Simulation summary

| crystal | space group | system | lab value | functional | remark | result |
|---|---|---|---|---|---|---|
| ordered Sn0.125Ge0.875 | C2/m, #12 | neutral vacancy on the germanium sublattice (site 5 of 5), 32-atom supercell, Ge-rich conditions | - | PET-MAD-S 1.6 (machine-learned potential) | doubtful: a label or description may not fit the structure that was computed | formation energy 1.94 eV |
| PdP3 | Im-3 | S substituting for P, 1 in 24 | - | SevenNet-0 (machine-learned potential) | - | substitution energy 0.26 eV |
| BaNi3Ga2 | P-1 | (100) surface, 8.2 Å film | - | r²SCAN | - | work function 2.82 eV |
| Ni2PdSi4 | Cm, #8 | - | - | LDA (VWN) | - | density of states within about 0.4 eV of the Fermi level 0.347 states/eV per atom |
| HfTiNbN3 | P3m1 | - | - | MACE-MPA-0 (machine-learned potential) | - | lowest optical phonon at the zone centre (negative if imaginary) 98.28 cm⁻¹ |
| Ti2WNb2C5 | R3m | neutral C vacancy (next to 6 Nb), 40-atom cell, from the pure elements | - | GGA-PBEsol | - | formation energy 0.30 eV |
| Br2ORb4 | I4/mmm, #139 | (100) facet, 10.8 Å thick | - | SevenNet-0 (machine-learned potential) | - | surface energy 0.12 J/m2 |
| S7SeSn3Ti | R3m, #160 | substitutional iodine on the sulfur site (site 3 of 3), substituted fraction x = 1/14 | - | mTASK | - | calculated widest gap near the Fermi level 1.084 eV; calculated gap between filled and empty levels 0.000 eV |
| Ir6MnTi5 | Immm, #71 | substitutional palladium on the iridium site (13-fold site), substituted fraction x = 1/12 | - | r²SCAN | - | lattice constant a 4.161 Å; lattice constant b 6.909 Å; lattice constant c 12.35 Å; mean distance from the doped site to its 13 nearest neighbours 2.812 Å; change in volume per atom 0.261 % |
| InGa2AlSb4 | P-42m | Hg substituting for Ga, 1 in 8 | - | BEEF-vdW | - | calculated gap between filled and empty levels 0.000 eV |
| Ir | - | substitutional silver, substituted fraction x = 1/27 | - | GGA-PBEsol | - | lattice constant a 3.840 Å; mean distance from the doped site to its 12 nearest neighbours 2.747 Å; change in volume per atom 0.543 % |
| BCo6Ta2 | Fm-3m, #225 | - | - | GGA-PBEsol | without LO-TO splitting | highest zone-center phonon 707 cm-1 |
| LaYAgAl | P4mm | - | - | HSE | - | calculated band gap 0.00 eV |
| AuNa3O2 | P42/mnm, #136 | (100) facet, 4.8 Å thick | - | GGA-PBEsol | - | calculated smallest direct gap 1.549 eV |
| Al5Ta4 | I4/mmm, #139 | neutral interstitial hydrogen, 27-atom supercell | - | GGA-PBEsol | - | density of states within about 0.4 eV of the Fermi level 0.427 states/eV per atom |
| Al2HgSe2Te2 | P1, #1 | - | - | PET-OMAD-S (machine-learned potential) | - | volume 28.6 Å³/atom |
| ordered Ge0.9Si0.1 | Cm, #8 | substitutional antimony on the germanium site (site 4 of 9), substituted fraction x = 1/45 | - | GFN1-xTB (tight binding) | - | calculated gap between filled and empty levels 0.000 eV |
| GaHf2O6Rb | P4/mmm, #123 | neutral gallium-on-hafnium antisite defect, 30-atom supercell | - | GGA-PBEsol | - | calculated widest gap near the Fermi level 1.653 eV; calculated gap between filled and empty levels 0.000 eV |
| Cu2GeTe3 | Cm, #8 | substitutional zinc on the germanium site, substituted fraction x = 1/5 | - | r²SCAN+SOC | - | density of states within about 0.4 eV of the Fermi level 0.273 states/eV per atom |
| tetragonal BaTiO3 | P4mm | Sr substituting for Ba, 12.5% Sr | BaTiO3 (P4mm): band gap = 3.3 eV (n-type) | ωB97X | - | calculated widest gap near the Fermi level 8.350 eV; calculated gap between filled and empty levels 8.350 eV |
| Ti4RuPd | P4/mmm | - | - | r²SCAN | - | volume 15.5 Å³/atom |
| Al4AsInP4 | Imm2, #44 | - | - | MACE-MPA-0 (machine-learned potential) | - | lowest optical phonon at the zone centre (negative if imaginary) 63.84 cm⁻¹ |
| NiO4S | Cmcm, #63 | neutral interstitial oxygen, 48-atom supercell | - | DFT-LDA | not the ground state | net spin moment of the cell 16 μB; largest spin moment on one atom 1.606 μB |
| BaZn3Al4 | P4/mmm | Si substituting for Al, 1 in 16 | - | GGA-PBEsol | doubtful | substitution energy 0.20 eV |
| RbAgF2 | R-3m | (11-20) surface, 12.3 Å film | - | MVS | - | electron affinity 1.97 eV |
| ordered Zr0.75Ti0.25Te2 | - | substitutional chlorine on the tellurium site (next to 1 Ti and 2 Zr) in a sheet, substituted fraction x = 1/24 | - | GGA-PBEsol | - | work function 4.83 eV |
| Pb2GeO4 | Pmc21 | - | - | GGA-PBEsol | doubtful | hole mass (harmonic mean over directions) 0.967 m_e |
| CoPt3 | Pm-3m, #221 | substitutional tin on the cobalt site, substituted fraction x = 1/8 | - | BEEF-vdW | doubtful: it includes the strain energy of another functional's geometry | substitution energy -0.77 eV |
| stannite-type Cu2HgSiTe4 | - | (100) facet, 15.2 Å thick | - | DFT-LDA | doubtful: it includes the strain energy of another functional's geometry | surface energy 0.90 J/m2 |
| IrF3 | R-3c | - | - | HSE | - | calculated band gap 3.21 eV |
| KLaSSe | R3m, #160 | (11-20) facet, 8.6 Å thick | - | r²SCAN | - | electron affinity 1.87 eV |
| ordered ZnS0.75Te0.25 | R3m, #160 | neutral vacancy on the zinc sublattice (site 4 of 4), 32 atoms per supercell, pure elements as reference | - | r²SCAN+D4 | doubtful | formation energy 3.31 eV |